Crystal, Symmetry, Functional, Bader partial charge averaged over Rb sites [e], Bader partial charge averaged over Ga sites [e], Bader partial charge averaged over I sites [e], Bader partial charge averaged over O sites [e]
Rb3Ga(IO3)6, P-1, r2SCAN, 0.89, 2.09, 2.70, -1.16